Simulation summary

ωB97M-V//r²SCAN+rVV10 gives the reaction [C2H3O2]* + Ru(cymene)(chd) → [C2H3O2]Ru(cymene)* + chd (Ru(cymene)(chd) = (1,3-cyclohexadiene)(p-cymene)ruthenium) at a full inhibitor layer of acetic acid (bound by AcOH + OH* → C2H3O2* + H2O; 0.7 per nm²) on methylated amorphous SiO2 (a model of SiOCH), with 2.8 Si-CH3 and 1.4 OH per nm² (1.45 nm² cell) (remark: not checked against measurements; from a constrained structure, not a true saddle; one patch of a glass that a learned potential made; the constraint may raise the top; the slab may have a lower form; the true top may be higher) an apparent barrier (transition state vs. separated reactants) of 2.62 eV and a barrier height measured from the adsorbed state of 3.51 eV.
r²SCAN+rVV10 gives the reaction Hf(NMe2)4 → Hf(NMe2)3* + NMe2* (Hf(NMe2)4 = tetrakis(dimethylamido)hafnium) at a full inhibitor layer of diethyl sulfide (bound by Et2S → C2H5S* + C2H5*; 2.5 per nm²) on clean ruthenium (0001) surface (slab cell with a surface area of 1.57 nm²) (remark: not checked against measurements; an unconfirmed saddle; the inhibitors move aside, over an unknown barrier) an apparent barrier (transition state vs. separated reactants) of 0.62 eV, a barrier height measured from the adsorbed state of 1.51 eV and an E$_{TS}$(inhibited) − E$_{TS}$(uninhibited), each at its best site of 3.81 eV.